We ran GGA-PBEsol on CuPt3 (space group P-6m2, hexagonal) (on the lattice of Ru3Cu) and found that its phonon resistivity ρph perpendicular to c at T = 300 K is 7.709 micro-ohm cm, its ρph(300 K) along c is 13.64 micro-ohm cm, its λe-ph is 0.365 and its electron MFP at 300 K is 7.530 nm.